{"formula": "orthorhombic NiFeB", "sg": "Fmmm, #69", "case": "+3% uniaxial deformation along [001]", "xc": "SCAN", "N(E) within ~0.2 eV of E_F [states/eV per atom]": 0.545, "degree of spin polarisation around E_F [%]": -42.08, "highest spin magnetic moment among all atomic sites [μ_B]": 2.333}
{"formula": "hexagonal CdPbTe2", "sg": "P-6m2, #187", "case": "under an applied pressure of 3 GPa", "xc": "LDA", "N(E) within ~0.2 eV of E_F [states/eV per atom]": 0.438}
{"formula": "tetragonal Nb2TaTiN4", "sg": "P4/mmm, #123", "case": "under an applied pressure of 3 GPa", "xc": "PBEsol", "N(E) within ~0.2 eV of E_F [states/eV per atom]": 0.441}
{"formula": "orthorhombic Ga4W", "sg": "Immm, #71", "xc": "PBEsol", "N(E) within ~0.2 eV of E_F [states/eV per atom]": 0.305}
{"formula": "Heusler MnCo2Ti", "sg": "Fm-3m, #225", "case": "[110]–[001] shear strain: +1.2%", "xc": "LDA", "N(E) within ~0.2 eV of E_F [states/eV per atom]": 0.482, "⟨v_F⟩ [10⁵ m/s]": 2.980, "degree of spin polarisation around E_F [%]": 64.21, "highest spin magnetic moment among all atomic sites [μ_B]": 3.379}
{"formula": "tetragonal PbLi2NAs", "sg": "P4/mmm, #123", "case": "(001) plane strained biaxially by -0.5%", "xc": "LDA", "N(E) within ~0.2 eV of E_F [states/eV per atom]": 0.489, "E(ε) − E(0) [meV atom⁻¹]": 0.420, "average in-plane normal stress (+ tensile, − compressive) [GPa]": -0.860}
{"formula": "hexagonal InBe3PSb2", "sg": "P-6m2, #187", "xc": "rSCAN", "N(E) within ~0.2 eV of E_F [states/eV per atom]": 0.230}
{"formula": "orthorhombic CoMnHf", "sg": "Imma, #74", "xc": "PBEsol", "remark": "not the ground state", "N(E) within ~0.2 eV of E_F [states/eV per atom]": 1.124, "degree of spin polarisation around E_F [%]": -6.11, "highest spin magnetic moment among all atomic sites [μ_B]": 0.846}